Calculated properties

Mo4N3 (Imm2) | MS-B86bl | electronic density of states near the Fermi level (within about 0.4 eV) 0.435 states/eV per atom
Mg6Sn5Bi (C2/m), neutral Mg vacancy (next to 2 Bi, 4 Mg and 6 Sn), 24-atom cell | hybrid DFT (HSE06) | electronic density of states near the Fermi level (within about 0.4 eV) 0.355 states/eV per atom
Ir13AuRh2 (Cm), close pair | HSEsol | electronic density of states near the Fermi level (within about 0.4 eV) 0.690 states/eV per atom
Co7Ge (Pmm2), neutral Ge vacancy, 32-atom cell | r²SCAN+rVV10 | electronic density of states near the Fermi level (within about 0.4 eV) 0.826 states/eV per atom | spin polarisation in the vicinity of the Fermi level -65.13 % | net μ_spin per cell 49.16 μB | largest atomic spin magnetic moment 1.948 μB
Y2Pd5Si2 (P4/mmm), neutral interstitial Ar, 36-atom cell | r²SCAN+SOC | electronic density of states near the Fermi level (within about 0.4 eV) 0.312 states/eV per atom
CoPt3 (Pm-3m), Ga substituting for Pt, 4.17% Ga | DFT (r2SCAN) | electronic density of states near the Fermi level (within about 0.4 eV) 0.731 states/eV per atom | spin polarisation in the vicinity of the Fermi level -23.87 % | net μ_spin per cell 23.29 μB | largest atomic spin magnetic moment 2.233 μB
ZrAl3 (zirconium trialuminide) (C2/m) | DFT (r2SCAN) | electronic density of states near the Fermi level (within about 0.4 eV) 0.244 states/eV per atom
NbW2S3Se3 (P3m1), neutral Se vacancy (site 1 of 3), 36-atom cell | r²SCAN+SOC | electronic density of states near the Fermi level (within about 0.4 eV) 0.144 states/eV per atom